Q: What does BEEF-vdW give for the Pt_Mg defect in magnesium oxide (MgO) (sublattice concentration 1/27)?
A: The cell spin magnetic moment is 1.999 μ_B and the max. atomic spin moment ms is 1.277 μ_B.

Task: estimate the SevenNet-0 (machine-learned potential) result for TaW3Mo4Ru4Pt4 (Immm, orthorhombic).
Answer: average volume per atom 15.5 Å3/atom

Q: What does r2SCAN+D3(BJ) give for As substituting for Te (site 3 of 3) in In4Ga4Se5Te3 (Pm) (1 in 6)?
A: The calculated largest eigenvalue gap in the neighborhood of the Fermi level is 0.616 eV and the calculated HOMO-LUMO gap is 0.000 eV.

Task: estimate the DFT-LDA result for Cd substituting for Sn (site 1 of 2) in Ni8AgCu4Sn3 (Pmmm) (1 in 6).
Answer: average DOS within approximately ±0.4 eV of the Fermi level 0.524 states/eV per atom